First-principles data

We ran PBEsol on FeRh3Ga4 [Im-3m] and found that its bulk elastic modulus is 211 GPa.
When tetragonal FeW$_2$B$_2$ [P4/mbm, #127] is calculated with r2SCAN, the bulk elastic modulus is 318 GPa.
When orthorhombic CrZrNdB$_6$ [Pbam, #55] is calculated with r2SCAN, the bulk elastic modulus is 211 GPa.
We ran r2SCAN on ScSnSbO6 [P42nm] and found that its bulk elastic modulus is 202 GPa.
We ran r2SCAN on tetragonal Bi$_2$OSe$_2$ [P4/nmm, #129] and found that its bulk elastic modulus is 59 GPa.
When hexagonal Sc$_4$Si$_7$ [P$\bar{6}$m2, #187] is calculated with PBEsol, the bulk elastic modulus is 104 GPa.
We ran r2SCAN on orthorhombic Fe$_2$Sr$_2$O$_5$ [Pbam, #55] and found that its bulk elastic modulus is 122 GPa.
We ran PBEsol on cubic PtCaGe [P2$_1$3, #198] and found that its bulk elastic modulus is 80 GPa.
When monoclinic AlMn$_2$Na$_5$F$_{12}$ [P2$_1$/c, #14] is calculated with r2SCAN+U, the bulk elastic modulus is 60 GPa.
We ran r2SCAN on tetragonal NiCoNb$_4$ [P4/mcc, #124] and found that its bulk elastic modulus is 205 GPa.
When orthorhombic ordered SnSe$_{0.5}$S$_{0.5}$ [Pmn2$_1$, #31] is calculated with r2SCAN, the bulk elastic modulus is 24 GPa.
We ran r2SCAN+U on orthorhombic WRh$_2$O$_6$ [Pbcn, #60] and found that its bulk elastic modulus is 241 GPa.
We ran r2SCAN+rVV10 on rhombohedral AlSi$_4$C$_4$N [R3m, #160] and found that its bulk elastic modulus is 225 GPa.
We ran r2SCAN on Ti3Pd2CdO [Fd-3m] and found that its bulk elastic modulus is 161 GPa.
We ran r2SCAN+rVV10 on monoclinic ordered ZrSe$_{2.5}$S$_{0.5}$ [Pm, #6] and found that its bulk elastic modulus is 39 GPa.
We ran r2SCAN+U on hexagonal vanadium monoxide (VO) [P6$_3$/mmc, #194] and found that its bulk elastic modulus is 183 GPa.